Computed values

[PBEsol] CdNiC2O6 (space group R-3), -1% biaxial strain in the (0001) plane: cell volume per atom = 9.9 Å³ per atom
[rMS-RPBEl] tetragonal Ag1 Pt2 Zn1 (space group P4/mmm): cell volume per atom = 15.0 Å³ per atom
[PBEsol] Ru3Cu2Al5 (space group P4/mmm): cell volume per atom = 13.1 Å³ per atom
[r²SCAN] cubic Cu5 La1 (space group F4̄3m): cell volume per atom = 15.2 Å³ per atom